As₂Te₃ (space group C2/m), neutral As-on-Te antisite (site 3 of 3), 30-atom supercell; r2SCAN+D3(BJ)-ATM (remark: doubtful); calculated highest occupied to lowest unoccupied eigenvalue gap: 0.000 eV
ordered In₀.₇₅Al₀.₂₅P (space group P4̄2m), Pb at the Al position, doped at 1 in 4, biaxially strained by -2.4% in the (001) plane; r2SCAN+rVV10; energy of substitution: 2.68 eV